splitting of chemisorbed HF into fluorine and hydrogen adatoms on Mo(321) pre-covered by fluorine at 10.8 atoms/nm², 1.11 nm² cell
functional: optB88-vdW//rev-vdW-DF2
remark: the same calculation in rev-vdW-DF2 missed its lab check on clean surfaces' barriers; the barrier may be too high, as the path starts above the reactants' lowest state; it binds differently on the clean surface
TS energy shift, covered minus clean surface, gas-referenced: 0.86 eV

reaction Ru(cymene)(chd)* → Ru(cyclo[C(CH(CH3)2)CHCHC(CH2)CHCH])(chd)* + H* on Ru(0001) precovered with 5.7 NH per nm², 1.59 nm² cell, chd: 1,3-cyclohexadiene, cymene: p-cymene
functional: RPBE//rev-vdW-DF2
remark: it binds differently on the clean surface
TS energy shift, covered minus clean surface, gas-referenced: 0.88 eV

the reaction Rh(CH2CHCH2)3* + H* → Rh(CH2CHCH2)2* + CH3CHCH2* on Rh(111) precovered with 5.1 H per nm², 1.57 nm² cell
functional: optB88-vdW//rev-vdW-DF2
remark: the same calculation in rev-vdW-DF2 missed its lab check on clean surfaces' barriers; a lower path, on which other bonds change too, may exist; only an estimate, as no saddle converged; the clean surface's cell may differ in width; the clean surface's value is doubtful
TS energy shift, covered minus clean surface, gas-referenced: 0.06 eV